gaseous MoCl2I⁺, triplet, cation of: dichloroiodomolybdenum | PBE0-D3(BJ)//ωB97X-D3(BJ) (remark: the singlet is spin-contaminated, so the true gap is probably about twice this) | ΔE_elec(singlet − triplet): 0.29 eV
bulk monoclinic (P21/c) HfO2, clamped to the polar phase's lattice in its (001) plane, twofold axis a along the polar phase's long axis | LDA on r2SCAN+rVV10 geometries (remark: not checked against measurements) | energy relative to the polar phase at that lattice: -45 meV per formula unit